DFT results

V₂WSiGe₅ (space group P1) | LDA | electronic density of states near the Fermi level (within about 0.4 eV) 0.455 states/eV per atom
Sr₆PtNi (space group P3̄1c), Ir_Pt, on 1 of 4 sublattice sites | PBEsol | electronic density of states near the Fermi level (within about 0.4 eV) 0.629 states/eV per atom
LaRhSi2 (space group P21/m), (100) surface, 8.8 Å film | HSEsol+SOC | vacuum work function 2.8 eV
clinopyroxene NaScGe₂O₆ (0 0 1), d_slab = 10.7 Å | r2SCAN+D3(BJ)-ATM | electron affinity (EA) 3.9 eV
perovskite NaCoF₃ (1 0 0), d_slab = 8.4 Å | PET-OMat-S (machine-learned potential) (remark: not the ground state) | surface energy 0.5 J m⁻²
VNb₂TaC₄ (space group P4/mmm), Hf_Nb, on 1 of 8 sublattice sites | PET-OMat-S (machine-learned potential) | substitutional energy -1.0 eV
RbKSc₂S₄ (space group P6̄m2), neutral V_S (site 1 of 2), 32-atom host supercell | r²SCAN | total spin moment m_s of the cell 0.016 Bohr magnetons | largest on-site spin moment 0.002 Bohr magnetons
Ir₄SbAs₃S₄ (space group R3) | rSCAN (remark: doubtful: it includes the strain energy of another functional's geometry) | formation energy per atom -0.6 eV atom⁻¹